DFT results

At the PBEsol on HSE06 geometries level, a pair made of a missing nitrogen atom and a silicon substitutional on boron in BN (boron nitride) in F-43m, cubic (0 charge state, spin-1, near-C_3v symmetry) shows a total spin population on the B atoms of 1.19 electrons, a total spin population on the N atoms of 0.45 electrons and a total spin population on the Si atoms of 0.36 electrons.